compound, case, method, remark, result
CH3CHCHC adsorbed on Al/Ni-terminated NiAl(110), -, r²SCAN+rVV10//rev-vdW-DF2, the same calculation in rev-vdW-DF2 missed its lab check, ΔEf [CH4(g)/H2(g) reference] 4.65 eV
CH3C(CH)CH3 bound to the silicon-terminated (10-11) face of hexagonal-phase MoSi2, -, rev-vdW-DF2, this method missed its lab check, ΔEf [CH4(g)/H2(g) reference] 2.62 eV
H_i in low-density a-InGaZnO4 (ρ = 4.75 g/cm³), "mean over sites, Fermi level at the conduction band minimum, against ½H2", HSE06 hybrid DFT, "a learned potential made the glass; not checked against measurements; some of its traps are shallow in r2SCAN, and may ionise in a larger cell", E_f (q = -1) 0.08 eV
cyclo-CH2CH2CH2CH2CH2CH2CH2CH adsorption structure on Cu(111), -, r²SCAN+rVV10//rev-vdW-DF2, the same calculation in rev-vdW-DF2 missed its lab check, ΔEf [CH4(g)/H2(g) reference] 6.62 eV
atomic O adsorbed on Ru(10-15) precovered with 1.8 (EtCp) per nm², 1.69 nm² cell, rev-vdW-DF2, this method missed its lab check on clean surfaces, ΔEf [H2O(g)/H2(g) reference] -1.00 eV
atomic O adsorbate/Pt(111) system, -, RPBE//rev-vdW-DF2, the same calculation in rev-vdW-DF2 missed its lab check, ΔEf [H2O(g)/H2(g) reference] 1.54 eV
(O2)_i in amorphous In–Ga–Zn–O (In:Ga:Zn = 2:3:1), "EF = EC, O2 gas reference, site bordering a void, molecular O2 with S = 1 for q = 0, O–In bond length 2.53 Å, other O without metal bonds", DD-PBE0, "a learned potential made the glass; not checked against measurements, and a related check on crystals missed; without dispersion; one site in one model", E_f (q = 0) 0.99 eV; E_f (q = -1) -0.39 eV; E_f (q = -2) -1.42 eV
SiBrN(CH3)2 adsorbed on Si-terminated NbSi2(10-12), -, rev-vdW-DF2, this method missed its lab check, "E_f vs. CH4(g), NH3(g), SiH4(g), HBr(g) and H2(g) -0.84 eV"
interstitial H2O (molecular or as 2 OH) in a-In-Ga-Zn-O with In:Ga:Zn = 2:1:3, "at a site beside a void where it rests at charge 0 as two hydroxyls, with O bonded to Ga at 2.02 Å, In at 2.12 Å, and O bonded to Ga at 1.89 Å, Zn at 2.06 Å, In at 2.43 Å, Fermi level at the conduction band minimum, against water vapour", HSE06 hybrid DFT, "a learned potential made the glass; not checked against measurements, and a related check on crystals missed; without dispersion; one site in one model", E_f (q = 0) -0.86 eV
Pt(CH2)(ads) on PtSi(011) (b < a < c setting) with outermost Si layer, -, optB88-vdW//rev-vdW-DF2, the same calculation in rev-vdW-DF2 missed its lab check, "formation energy relative to Pt(s), CH4(g) and H2(g) 1.17 eV"
interstitial chlorine in amorphous indium gallium zinc oxide (In:Ga:Zn = 1:1:4), "mean over sites, Fermi level at the conduction band minimum, against ½Cl2", HSE06 hybrid DFT, a learned potential made the glass; not checked against measurements, E_f (q = -1) -1.15 eV
C2H5 adsorbed on Al/Ir-terminated IrAl(110), -, rev-vdW-DF2, this method missed its lab check, ΔEf [CH4(g)/H2(g) reference] 1.03 eV